Calculated properties

According to HSE06 ΔSCF on r2SCAN+rVV10 geometries, a surface Al atom (bonded to 3 O, and to F of the adsorbate; 0.5 Å above the adsorbate-free surface's top heavy atom; one of 2 alike) beside reacted SiF2 (split into Si (on O) and 2 × F (on Al)) on clean α-Al2O3(0001) (coverage = 0.73/nm2) (remark: its lab check passed, but had no case like this; other products may be lower) has a ΔBE(Al 2p3/2) vs. the substrate peak of -0.35 eV.